Computed values

When cubic perovskite BaIrO3 is calculated with vdW-DF-cx, the energy of formation is -1.65 eV per atom.
We ran r²SCAN on BaEr2ZnO5 (Pnma) and found that its static permittivity is 18.3. Measurements on it find a static permittivity of 16.3 (ceramic, at 9.9 GHz).